Computed values

one-shot HSE06 on r2SCAN+rVV10 orbitals and geometries gives a vacuum-separated ZrO2 (111) slab containing 6 cation layers and constructed from the monoclinic structure (space group P21/c) (bare, doped with 1 Sr for Zr and 1 O vacancy per 49 Å² cell, dopants in the outermost cation layer) (remark: not checked against measurements) a solution energy (taking up rock-salt SrO and giving off monoclinic ZrO2) of -0.696 eV per Sr.